| Crystal | System | Theory | Remark | Gain of s electrons in the atom's sphere (relative to the same atom without the defect) |
|---|---|---|---|---|
| low-density amorphous InGaZnO4 (5.53 g/cm³) | In atom (with a share of the trapped electrons; neighbours O at 2.10, 2.11, 2.48 and 2.49 Å; H at 1.95 Å; nearest metal In at 2.77 Å; 1.43 Å from the defect) at an O vacancy holding one H (charge -1; as H on metal; the missing O was bonded to 2 In and 1 Ga; nearest metals In at 1.4 Å, In at 2.1 Å, Ga at 2.7 Å, Ga at 3.2 Å and Zn at 3.2 Å) | r2SCAN | a learned potential made the glass; it may ionize in a larger cell; metals trap two of the electrons, and in HSE06 such forms are almost never as stable as charge +1 | 0.12 |